* CaLa5Se6 in #12: r²SCAN+rVV10 unscreened plasma energy of free electrons 3.79 eV, least unscreened plasma energy over polarisations 3.60 eV, lowest plasmon 11.32 eV, sunlight absorbed by an opaque piece 48 %, daylight through a 10 nm film 71 %, width of hyperbolic range 0.00 eV
* LiGdPt4 in F-43m: r²SCAN unscreened plasma energy of free electrons 4.91 eV, plasmonic quality −ε1/ε2 at 633 nm 0.34, sunlight absorbed by an opaque piece 36 %, daylight through a 10 nm film 24 %, mean interband ε2 from 800 to 2500 nm 39
* Hf4MnCu in #123: r²SCAN unscreened plasma energy of free electrons 3.46 eV, least unscreened plasma energy over polarisations 2.44 eV, lowest plasmon 16.31 eV, plasmonic quality −ε1/ε2 at 633 nm 0.09, sunlight absorbed by an opaque piece 42 %, daylight through a 10 nm film 26 %
* ErCuSi in #194: r²SCAN unscreened plasma energy of free electrons 3.03 eV, least unscreened plasma energy over polarisations 2.26 eV, lowest plasmon 15.52 eV, plasmonic quality −ε1/ε2 at 633 nm 0.55, sunlight absorbed by an opaque piece 44 %, daylight through a 10 nm film 39 %
* SrCu3 in #194: r²SCAN unscreened plasma energy of free electrons 5.20 eV, least unscreened plasma energy over polarisations 2.91 eV, lowest plasmon 7.40 eV, plasmonic quality −ε1/ε2 at 633 nm 1.2, sunlight absorbed by an opaque piece 31 %, daylight through a 10 nm film 49 %
* Ni2AuIn in #119: r²SCAN unscreened plasma energy of free electrons 5.31 eV, least unscreened plasma energy over polarisations 4.74 eV, plasmonic quality −ε1/ε2 at 633 nm 0.36, sunlight absorbed by an opaque piece 38 %, daylight through a 10 nm film 33 %, width of hyperbolic range 0.00 eV
* Ni5GaAl2 in #65: r²SCAN unscreened plasma energy of free electrons 3.98 eV, least unscreened plasma energy over polarisations 3.61 eV, lowest plasmon 18.63 eV, plasmonic quality −ε1/ε2 at 633 nm 0.54, sunlight absorbed by an opaque piece 39 %, daylight through a 10 nm film 29 %
* NbAu3Zn2 in P4/mmm: r²SCAN unscreened plasma energy of free electrons 6.67 eV, least unscreened plasma energy over polarisations 4.98 eV, lowest plasmon 11.94 eV, plasmonic quality −ε1/ε2 at 633 nm 0.34, sunlight absorbed by an opaque piece 30 %, daylight through a 10 nm film 30 %
* Zr3ZnGa3 in #12: r²SCAN unscreened plasma energy of free electrons 2.65 eV, least unscreened plasma energy over polarisations 2.23 eV, lowest plasmon 15.71 eV, sunlight absorbed by an opaque piece 48 %, daylight through a 10 nm film 30 %, width of hyperbolic range 0.00 eV
* BaPt2Sb2 in P21/m: r²SCAN unscreened plasma energy of free electrons 4.11 eV, least unscreened plasma energy over polarisations 2.46 eV, lowest plasmon 12.23 eV, plasmonic quality −ε1/ε2 at 633 nm 0.23, sunlight absorbed by an opaque piece 45 %, daylight through a 10 nm film 41 %
* Sr2Ag6Zn in #164: r²SCAN unscreened plasma energy of free electrons 3.98 eV, lowest plasmon 8.13 eV, plasmonic quality −ε1/ε2 at 633 nm 1.4, sunlight absorbed by an opaque piece 22 %, daylight through a 10 nm film 38 %, width of hyperbolic range 0.00 eV
* La8RhAg2 in #12: r²SCAN unscreened plasma energy of free electrons 2.23 eV, least unscreened plasma energy over polarisations 1.99 eV, lowest plasmon 11.05 eV, plasmonic quality −ε1/ε2 at 633 nm 0.52, sunlight absorbed by an opaque piece 35 %, daylight through a 10 nm film 24 %
* Au3Zn4Ga in #123: r²SCAN unscreened plasma energy of free electrons 7.62 eV, least unscreened plasma energy over polarisations 6.41 eV, lowest plasmon 11.47 eV, plasmonic quality −ε1/ε2 at 633 nm 0.86, sunlight absorbed by an opaque piece 20 %, daylight through a 10 nm film 17 %
* NiIr2Zn8 in #71: r²SCAN unscreened plasma energy of free electrons 4.83 eV, least unscreened plasma energy over polarisations 3.26 eV, lowest plasmon 14.90 eV, plasmonic quality −ε1/ε2 at 633 nm 0.19, sunlight absorbed by an opaque piece 39 %, daylight through a 10 nm film 25 %
* BaPdIn in #198: r²SCAN unscreened plasma energy of free electrons 2.94 eV, lowest plasmon 9.14 eV, plasmonic quality −ε1/ε2 at 633 nm 0.16, sunlight absorbed by an opaque piece 48 %, daylight through a 10 nm film 34 %, mean interband ε2 from 800 to 2500 nm 19
* Nb12RhSn3 in Pmmm: r²SCAN unscreened plasma energy of free electrons 2.32 eV, least unscreened plasma energy over polarisations 1.92 eV, lowest plasmon 19.57 eV, plasmonic quality −ε1/ε2 at 633 nm 0.23, sunlight absorbed by an opaque piece 36 %, daylight through a 10 nm film 16 %